Simulation summary

According to DFT-r2SCAN, Ti2NbCo4Ge4 in Immm (+0.75% biaxial strain in the (010) plane) has a V/N of 13.6 Å³ per atom.
According to DFT-PBEsol, NbCo4Ti5 in P4/mmm (at 9 GPa) has a net magnetic moment μ of 0.00 μ_B/atom.
According to DFT-PBEsol, monoclinic AlInB8P6Sb4 in Pm (uniaxial strain ∥ [010]: -1%) has an E(ε) − E(0) of 1.145 meV per atom and a longitudinal stress in uniaxial tension (+) or compression (−) of -1.952 GPa.
According to DFT-r2SCAN, rhombohedral Y3Sc3Ga2N8 in R3m has a V/N of 12.1 Å³ per atom.